Simulation summary

Mo (Im$\bar{3}$m), interstitial H paired with Cu substituting for Mo, cell with 108 lattice sites, defect–defect distance 3.60 Å, 1 bridging host atom, H 4-fold coordinated to Mo
functional: r²SCAN
remark: not checked against measurements
pair binding energy (positive when binding is favorable): 0.057 eV

single Cl atom on free-standing h-BN (monolayer), four-atom vacancy of one N and its three neighbours, 6 rim atoms → O
functional: rev-vdW-DF2 on r²SCAN+rVV10 geometries
remark: barely checked against measurements; a site away from the opening is lower
E(host) + E(free atom) − E(host + atom) at the lowest-energy site: 0.42 eV
ΔE relative to ½ Cl$_2$, deepest site: 1.00 eV
change in adsorption energy from the pristine sheet to the deepest site, negative if more strongly bound: 0.32 eV

Ru (P6$_3$/mmc), Ti-P complex formed by replacing two Ru atoms with one Ti and one P, supercell, N$_{sites}$ = 96
functional: RPBE on rescaled r²SCAN geometries
remark: the same calculation in r2SCAN missed its lab check on indium's pairs in Cu and Ag; the interaction reaches far, so further shells and periodic images may matter
binding energy (most stable structure identified, positive for attraction and negative for repulsion): 0.198 eV

NiSi (Pnma), arsenic–nitrogen pair, where arsenic replaces silicon and nitrogen is displaced from the center of a vacant nickel site,, MnP structure type, 96-site cell, separated by 3.21 Å (3.93 Å between the unrelaxed lattice sites), 1 common host neighbour(s), N with 3 Si and 1 Ni neighbours
functional: r²SCAN
remark: not checked against measurements; may include binding to the vacancy beside N; the interaction reaches far, so further shells and periodic images may matter
pair binding energy (positive when binding is favorable): 0.145 eV

Ir (Fm$\bar{3}$m), off-center F_Ir paired with off-center O_Ir, 108-atom supercell, d(F–O) = 2.22 Å, site separation 2.72 Å, no common host neighbours, F coordinated by 3 Ir, O by 2 Ir
functional: r²SCAN
remark: this method missed its lab check on indium's pairs in Cu and Ag; may include binding to the vacancies beside the guests; the interaction reaches far, so further shells and periodic images may matter
pair binding energy (positive when binding is favorable): 0.573 eV

single Ca atom on free-standing monolayer 1H-MoSe$_2$ with one Se of the top layer substituted by O
functional: r²SCAN+rVV10
remark: this method missed its lab check
depth of the deepest binding site below the free-atom energy (positive if bound): 2.61 eV
energy of the transition state for crossing the sheet, with the free atom as zero: 1.64 eV
relative energy of the deepest site (zero: Ca atom in its bulk): -0.37 eV
energy at the through-sheet saddle point with respect to bulk calcium: 3.87 eV
lowest-energy-site energy with respect to an adatom on the pristine monolayer: -1.18 eV
energy change from an adatom on the pristine sheet to the transition state for crossing the sheet: 3.06 eV

Cu (Fm$\bar{3}$m), Ta-F complex formed by replacing two Cu atoms with one Ta and one F, 108-site cell, d = 4.18 Å (sites 3.57 Å apart), no host neighbours in common
functional: RPBE on rescaled r²SCAN geometries
remark: the same calculation in r2SCAN missed its lab check on indium's pairs in Cu and Ag; the interaction reaches far, so further shells and periodic images may matter
pair binding energy (positive when binding is favorable): -0.031 eV

single Cd atom on freestanding 1H-MoSe$_2$ monolayer with an Se divacancy formed by removing the top and bottom Se atoms of one column
functional: r²SCAN+rVV10
remark: this method missed its lab check
depth of the deepest binding site below the free-atom energy (positive if bound): 0.53 eV
energy of the transition state for crossing the sheet, with the free atom as zero: 1.50 eV
relative energy of the deepest site (zero: Cd atom in its bulk): 0.80 eV
energy at the through-sheet saddle point with respect to bulk cadmium: 2.83 eV
lowest-energy-site energy with respect to an adatom on the pristine monolayer: -0.28 eV
energy change from an adatom on the pristine sheet to the transition state for crossing the sheet: 1.75 eV

isolated Pb atom on defective free-standing ML GaS (one V_S, upper face)
functional: r²SCAN+rVV10
remark: this method missed its lab check
depth of the deepest binding site below the free-atom energy (positive if bound): 2.46 eV
energy of the transition state for crossing the sheet, with the free atom as zero: 0.83 eV
relative energy of the deepest site (zero: Pb atom in its bulk): 0.64 eV
energy at the through-sheet saddle point with respect to bulk lead: 3.93 eV
lowest-energy-site energy with respect to an adatom on the pristine monolayer: -1.71 eV
energy change from an adatom on the pristine sheet to the transition state for crossing the sheet: 1.58 eV

single Zr atom on freestanding 1H-MoTe$_2$ monolayer with an Te divacancy formed by removing the top and bottom Te atoms of one column
functional: HSE06+rVV10 on r²SCAN+rVV10 geometries
remark: the same calculation in r2SCAN+rVV10 missed its lab check; at its deepest site the atom has taken the place of one Mo, which it pushed off
depth of the deepest binding site below the free-atom energy (positive if bound): 7.36 eV
lowest-energy-site energy with respect to an adatom on the pristine monolayer: -4.77 eV

Al (Fm-3m), F-N pair (F off-centre on a vacant Al site and interstitial N), 108-site supercell, 2.69 Å apart, sharing 1 host neighbour, F beside 3 Al, N beside 4 Al
functional: PBEsol on rescaled r²SCAN geometries
remark: not checked against measurements; may include binding to the vacancy beside F; the interaction reaches far, so further shells and periodic images may matter
pair binding energy (positive when binding is favorable): 0.296 eV

single Re atom on freestanding 1H-NbS$_2$ monolayer with an S divacancy formed by removing the top and bottom S atoms of one column
functional: r²SCAN+rVV10 on rev-vdW-DF2 geometries
remark: this method missed its lab check; noisy, as this method makes the sheet falsely magnetic
depth of the deepest binding site below the free-atom energy (positive if bound): 6.55 eV
energy of the transition state for crossing the sheet, with the free atom as zero: -4.23 eV
lowest-energy-site energy with respect to an adatom on the pristine monolayer: -0.57 eV
energy change from an adatom on the pristine sheet to the transition state for crossing the sheet: 1.74 eV

Rh (Fm$\bar{3}$m), interstitial H paired with Ti substituting for Rh, 108-site cell, d$_{pair}$ = 3.31 Å, 3 host neighbors in common, CN(H–Rh) = 6
functional: PBEsol on rescaled r²SCAN geometries
remark: not checked against measurements
pair binding energy (positive when binding is favorable): 0.045 eV

CuAl$_2$ (I4/mcm), pair of Mn atoms, each substituting for Cu,, theta-phase crystal structure, 96 atomic sites per supercell
functional: PBEsol on rescaled r²SCAN geometries
remark: not checked against measurements; the functionals find different magnetic states
binding energy (most stable structure identified, positive for attraction and negative for repulsion): 0.371 eV

one Sr atom on free-standing monolayer h-BN with a 21.8° tilt boundary of pentagons and heptagons, with N-N bonds
functional: rev-vdW-DF2 on r²SCAN+rVV10 geometries
remark: the same calculation in r2SCAN+rVV10 missed its lab check
depth of the deepest binding site below the free-atom energy (positive if bound): 1.73 eV
energy of the transition state for crossing the sheet, with the free atom as zero: 3.46 eV
lowest-energy-site energy with respect to an adatom on the pristine monolayer: -1.51 eV
energy change from an adatom on the pristine sheet to the transition state for crossing the sheet: 3.68 eV

one Br atom on isolated graphene with one C6 ring removed and the dangling bonds of its 6 rim carbons each saturated by one H
functional: RPBE-D3(0) on r²SCAN+rVV10 geometries
remark: barely checked against measurements
E(host) + E(free atom) − E(host + atom) at the lowest-energy site: 1.37 eV
ΔE relative to ½ Br$_2$, deepest site: -0.25 eV
change in adsorption energy from the pristine sheet to the deepest site, negative if more strongly bound: -0.57 eV

one P atom on free-standing monolayer h-BN with a six-atom hole (one ring)
functional: r²SCAN+rVV10
remark: barely checked against measurements
E(host) + E(free atom) − E(host + atom) at the lowest-energy site: 5.53 eV
change in adsorption energy from the pristine sheet to the deepest site, negative if more strongly bound: -5.39 eV

Nb (Im$\bar{3}$m), H-O interstitial pair, supercell of 108 sites, pair distance 3.74 Å, 1 shared host neighbour, H with 4 and O with 6 neighbouring Nb
functional: r²SCAN
remark: not checked against measurements
pair binding energy (positive when binding is favorable): 0.010 eV

single Hf atom on free-standing monolayer 1H-WSe$_2$ with one Se of the top layer substituted by O
functional: rev-vdW-DF2 on r²SCAN+rVV10 geometries
remark: the same calculation in r2SCAN+rVV10 missed its lab check; a lower state that displaces an atom of the sheet isn't counted
depth of the deepest binding site below the free-atom energy (positive if bound): 3.61 eV
lowest-energy-site energy with respect to an adatom on the pristine monolayer: -1.97 eV

one Ca atom on free-standing graphene with a divacancy whose 4 rim atoms are replaced by N and O in turn
functional: rev-vdW-DF2 on r²SCAN+rVV10 geometries
remark: the same calculation in r2SCAN+rVV10 missed its lab check
depth of the deepest binding site below the free-atom energy (positive if bound): 3.88 eV
energy of the transition state for crossing the sheet, with the free atom as zero: -2.50 eV
lowest-energy-site energy with respect to an adatom on the pristine monolayer: -2.97 eV
energy change from an adatom on the pristine sheet to the transition state for crossing the sheet: -1.59 eV

one Fe atom on free-standing monolayer 1H-MoSe2 with a vacancy of one Mo and all its six Se neighbours
functional: RPBE on r²SCAN+rVV10 geometries
remark: the same calculation in r2SCAN+rVV10 missed its lab check; the empty opening is metastable; a lower state that displaces an atom of the sheet isn't counted
depth of the deepest binding site below the free-atom energy (positive if bound): 5.08 eV
lowest-energy-site energy with respect to an adatom on the pristine monolayer: -3.91 eV

one V atom on free-standing monolayer 1T-TiS2 with one S vacancy in the upper face
functional: rev-vdW-DF2 on r²SCAN+rVV10 geometries
remark: the same calculation in r2SCAN+rVV10 missed its lab check; a lower state that displaces an atom of the sheet isn't counted
depth of the deepest binding site below the free-atom energy (positive if bound): 4.39 eV
lowest-energy-site energy with respect to an adatom on the pristine monolayer: 0.60 eV

one Se atom on free-standing monolayer 1H-WSe2 with two Se vacancies, one in each face and as close as they can be
functional: RPBE-D3(0) on r²SCAN+rVV10 geometries
remark: barely checked against measurements
E(host) + E(free atom) − E(host + atom) at the lowest-energy site: 4.67 eV
change in adsorption energy from the pristine sheet to the deepest site, negative if more strongly bound: -3.33 eV